Computed values

formula & space group & case & method & remark & result \\
\hline
Bi2Se & P-3m1 & - & DFT (PBEsol) & - & lattice constant a 4.168 angstrom; unit cell dimension c 23.98 angstrom \\
CdMn$_3$Te$_4$ (10$\bar{1}$0) surface & P$\bar{3}$m1, #164 & 7.3 Å thin film & DFT (r2SCAN) & not the ground state & net magnetization 1.8 μ_B/atom \\
TaTi & Pm$\bar{3}$m, #221 & - & DFT (PBEsol) & doubtful: it includes the strain energy of another functional's geometry & ΔE$_{mix}$ vs. Im$\bar{3}$m Ta and Im$\bar{3}$m Ti 52.49 meV atom⁻¹ \\
ordered Hf$_{0.5}$Ti$_{0.5}$O$_2$ (100) surface & P$\bar{4}$2$_1$m, #113 & 7.1 Å thin film & DFT (PBE) & - & IP 7.6 eV \\
Mg2CdO3 & Immm & (010) surface, 6.7 Å film & rVV10 & - & IP 5.2 eV \\
WSeS & C2/m & sheet, 1 layer & PBE+D3(BJ) & - & cleavage energy E$_{cl}$ 0.6 J/m² \\
InAlSb2 & R3m & (11-20) surface, 11.2 Å film & HSE06@PBE & - & electron affinity (EA) 3.9 eV \\
LuVAs2Cl2 & Pm & sheet, 2 layers & PBE+D3(BJ) & - & mean nearest-neighbour (NN) spacing 2.453 angstrom; distance between the outermost atomic planes 9.819 angstrom; average spacing between adjacent layers 6.251 angstrom \\